[ωB97M-V/SMD//B3LYP-D4] attack of aqueous HF2⁻, accompanied by NH4⁺, that breaks the Ge–Ge bond of the Ge cluster model GeH(GeH3)(OH)-GeH3, 3 further explicit waters, etchant at 1 mol/L, its parts already together, direct path with no adduct (remark: this method missed its lab check; a lower path may exist; ωB97M-V's barriers for Ge and SiGe are far above those from measured etch rates): gas-phase electronic part of the Gibbs energy barrier at 25 °C = 69.6 kJ/mol, continuum solvation part of the Gibbs energy barrier at 25 °C = 12.6 kJ/mol, zero-point part of the Gibbs energy barrier at 25 °C = 3.4 kJ/mol, thermal enthalpy part of the Gibbs energy barrier at 25 °C = 2.8 kJ/mol, entropic (-TΔS) part of the Gibbs energy barrier at 25 °C = 48.6 kJ/mol
[ωB97M-V/SMD//B3LYP-D4] Si-Si scission by HF(aq) (Si model cluster: Si(OH)3-SiH2F), 3 further explicit waters, etchant at 1 mol/L, associative path (remark: this method missed its lab check): gas-phase electronic part of the Gibbs energy barrier at 25 °C = 10.2 kJ/mol, continuum solvation part of the Gibbs energy barrier at 25 °C = -4.2 kJ/mol, zero-point part of the Gibbs energy barrier at 25 °C = 13.7 kJ/mol, thermal enthalpy part of the Gibbs energy barrier at 25 °C = -3.2 kJ/mol, entropic (-TΔS) part of the Gibbs energy barrier at 25 °C = 57.6 kJ/mol
[ωB97M-V/SMD//B3LYP-D4] breaking of the Si–O bond in the SiO2 model compound Si(OSiH3)2F-OSiH3 by the HO2⁻ ion (its O–O bond remaining unbroken) under aqueous conditions, 3 further explicit waters, etchant at 1 mol/L, associative path (remark: this method missed its lab check; another of the molecules may react from a side branch more easily): gas-phase electronic part of the Gibbs energy barrier at 25 °C = 40.3 kJ/mol, continuum solvation part of the Gibbs energy barrier at 25 °C = 27.6 kJ/mol, zero-point part of the Gibbs energy barrier at 25 °C = -2.3 kJ/mol, thermal enthalpy part of the Gibbs energy barrier at 25 °C = -2.3 kJ/mol, entropic (-TΔS) part of the Gibbs energy barrier at 25 °C = 4.3 kJ/mol
[ωB97M-V/SMD//B3LYP-D4] Si-Si scission by HF2⁻(aq) (Si model cluster: Si(SiH3)F2-SiH3), 4 further explicit waters, etchant at 1 mol/L, associative path (remark: this method missed its lab check): gas-phase electronic part of the Gibbs energy barrier at 25 °C = 112.1 kJ/mol, continuum solvation part of the Gibbs energy barrier at 25 °C = -68.9 kJ/mol, zero-point part of the Gibbs energy barrier at 25 °C = 1.6 kJ/mol, thermal enthalpy part of the Gibbs energy barrier at 25 °C = -3.4 kJ/mol, entropic (-TΔS) part of the Gibbs energy barrier at 25 °C = 8.9 kJ/mol